First-principles data

Q: What does r2SCAN+rVV10 give for adsorbed MoOCl₄ on a fluorinated monoclinic HfO₂ (1̄11) surface carrying 18.3 F atoms per nm² (adsorbed without dissociation, 0.76/nm²) (remark: the surface is metastable, as it has a lower form)?
A: The shortest bond from adsorbate Mo to surface F is 2.46 Å, the largest change in Mo-Cl bond length on adsorption is 0.050 Å and the largest change in Mo-O bond length on adsorption is -0.003 Å.

Task: estimate the binary-encounter-Bethe (BEB) theory on Hartree-Fock orbitals with an ωB97M-V threshold result for gaseous HfHF3 (name: trifluorohydridohafnium) (remark: not checked against measurements; Hartree-Fock's electronic state may differ from DFT's).
Answer: electron-impact ionization rate coefficient (Maxwellian electrons, kT = 2 eV) 4.1e-17 m³/s, electron-impact ionization rate coefficient (Maxwellian electrons, kT = 3 eV) 4.8e-16 m³/s, electron-impact ionization rate coefficient (Maxwellian electrons, kT = 5 eV) 4.3e-15 m³/s and electron-impact ionization rate coefficient (Maxwellian electrons, kT = 10 eV) 3e-14 m³/s

Task: estimate the HSE06 result for wurtzite Al₀.₈₃Sc₀.₁₇N alloyed with Lu at 2.08% of the cation sites (0 GPa, Al₃₉Sc₈LuN₄₈ quasirandom supercell, single configuration, one polar domain) (remark: the same calculation in r2SCAN+rVV10 missed its lab check).
Answer: piezoelectric constant d33 10.9 pm/V, piezoelectric constant d31 -4.2 pm/V, piezoelectric constant d15 -2.8 pm/V and piezoelectric constant d33,f of a clamped film (along c) 7.09 pm/V

Q: What does LC-ωPBE-D3(BJ)/SMD//B3LYP-D4 with no outer waters give for the reaction of [Co(H₂O)₆]²⁺ with CN⁻ in water to give [Co(CN)(H₂O)₅]⁺ and H₂O (ligand, in any protonation state: cyanide) (remark: the same calculation in ωB97M-V/SMD missed its lab check; the method's mean absolute error on like measurements is 8.8 log units)?
A: The log10 of the binding constant at 25 °C is 12.0.

Q: What does PBEsol give for monoclinic Hf₀.₅Zr₀.₅O₂, space group P21/c, doped with ytterbium (12.5% of cation sites) and containing 3.12% compensating oxygen vacancies (zero pressure, one Hf₁₄Zr₁₄Yb₄O₆₂ SQS) (remark: not checked against measurements)?
A: The energy relative to the polar Pca21 phase is -34.6 meV per formula unit.

Q: What does optB88-vdW//rev-vdW-DF2 give for RhF₆* + Al* → RhF₅* + AlF* on the Al/Rh-terminated RhAl(110) surface (remark: this method puts whole depositions too far uphill)?
A: The reaction energy (each species adsorbed separately) is -4.83 eV.

Q: What does HSE06//r2SCAN+rVV10 give for HBr-treated amorphous InGaZnO₄ (bare before treatment, 12.0 HBr/nm² adsorbed) (simulation cell with a 1.16 nm² cross-section parallel to the surface) (remark: a rebuilt layer, which a real surface needn't reach; one patch of a glass that a learned potential made)?
A: The highest occupied level of the slab's upper half (relative to vacuum) is -7.88 eV and the lowest unoccupied level of the slab's upper half (relative to vacuum) is -4.76 eV.

Task: estimate the RPBE//r2SCAN+rVV10 result for the etch step (*O)Si(OH)3 + HCOOH(g) → *OH + Si(OCHO)(OH)3(g) (HCOOH breaking the last Si-O back bond; once the site has reacted with 1 H2O) on α-quartz SiO2(0001) with 9.7 geminal silanols per nm² (1.44 nm² cell) (remark: not checked against measurements).
Answer: adsorption energy before reaction (negative if bound) -0.43 eV, reaction energy (from the separated reactants to the separated products) 0.04 eV, reaction energy (from the separated reactants to the adsorbed products, before desorption) 0.14 eV and desorption energy of the gaseous product -0.10 eV

Q: What does PBEsol give for wurtzite GaN with Be on 4.17% of the cation sites and Sn on 4.17% of the cation sites (stress-free, one quasi-random Ga44Be2Sn2N48 cell) (remark: not checked against measurements)?
A: The longitudinal sound speed along c at open circuit is 7.90 km/s.

Task: estimate the ωB97M-V/C-PCM//B3LYP-D4 result for In(OH)F(H₂O)–NHIn(OH)₂(H₂O) + H2O (aqueous In–N cleavage, InN cluster model) (hydrolytic cleavage in neat water with 3 additional explicit waters) (remark: this method missed its lab check; includes the metal's uptake of water; the metal may hold too few waters; forms with a further bridge, which can be much lower, were left out).
Answer: Gibbs energy of the reactant complex relative to the separated reactants (25 °C) -50.5 kJ/mol, Gibbs energy of the transition state relative to the separated reactants (In-N breaks, 25 °C) 20.3 kJ/mol and Gibbs energy of the product complex relative to the separated reactants (25 °C) -63.0 kJ/mol

Q: What does LAK + Landauer transport give for the asymmetric 90° grain boundary (1 0 0)/(0 1 0) in δ-Ni2Si (remark: the same calculation in r2SCAN missed its lab check on pure metals' clean boundaries; a form of nearly equal energy has another resistance; may not be converged)?
A: The specific resistance is 2.40 fΩ m², the mean electron reflection probability (incident from the (1 0 0) grain) is 61.6 %, the mean electron reflection probability (incident from the (0 1 0) grain) is 59.8 % and the Landauer conductance per area is 0.2530 ×10¹⁵ S/m².

Q: What does r2SCAN+rVV10//rev-vdW-DF2 give for H₂O_ads + Cl_ads → HCl_ads + OH_ads over PtSi(011) with Si termination (cell axes b < a < c) (remark: the same calculation in rev-vdW-DF2 missed its lab check; a lower minimum lies just before the saddle; the top lies below the separated reactants or products)?
A: The activation barrier from the separately adsorbed reactants is 0.40 eV.

Q: What does B2GP-PLYP-D3(BJ)//ωB97X-D3(BJ) give for gas-phase Co(CO)(NO)(PF₃) fragmentation yielding Co(CO)(PF₃) and NO (remark: not checked against measurements; the double hybrid and the other functionals disagree)?
A: The bond dissociation energy at 0 K is 0.73 eV.

Q: What does PBE0-D3(BJ)//ωB97X-D3(BJ) give for the homogeneous gas reaction in which Hf(CH₃O)₄ and Si₂H₆ swap ligands to yield HfH(CH₃O)₃ and CH₃OSiH₂SiH₃ (remark: not checked against measurements)?
A: The reaction enthalpy at 298 K is 82.7 kJ/mol.

Q: What does rev-vdW-DF2//r2SCAN+rVV10 give for the reaction N-H* + MoCl5 → N-MoCl4* + HCl on a-Si₂N₂O (NH₂: 1.7 nm⁻², OH: 3.4 nm⁻², NH: 3.4 nm⁻²) (cell footprint 1.18 nm²) (remark: not checked against measurements; its edge-sharing tetrahedra may be unusually reactive; one patch of a glass that a learned potential made; the adsorbed by-product has given its proton to another atom; the slab has a lower form)?
A: The reaction energy (from the separated reactants to the adsorbed products) is -1.14 eV and the desorption energy of the gaseous product is 0.86 eV.

Q: What does r2SCAN+rVV10 give for layered hexagonal (held flat) GaN with Y on 33.3% of the cation sites (clamped to the wurtzite phase's (0001) plane at +2% biaxial strain, one quasi-random Ga32Y16N48 cell)?
A: The volume per cation site is 25.81 Å³, the c/a ratio is 1.432 and the mean in-plane stress (positive if tensile) is -6.0 GPa.